Calculated properties

Within RPA, on RPBE's structures, the (112) surface plane of γ''-NbNi3 (sites: 1) is found to have an adsorption energy of N in the RPA of -0.51 eV.